DFT results

When a freestanding AlN thin film with (10-10) orientation and 6 cation layers derived from the wurtzite structure (P63mc) (3×2 cell, bare, 1 Lu_Al per 92 Å² cell, dopants in the second cation layer) is calculated with r²SCAN+rVV10 (remark: not checked against measurements), the mean effective co-ordination number of lutetium is 3.9, the ⟨d_bond⟩ of Lu is 2.140 Å, the avg. Lu partial charge (Bader) is 1.84 e and the bond-vector change averaged over bonds far from the dopants is 0.00 Å.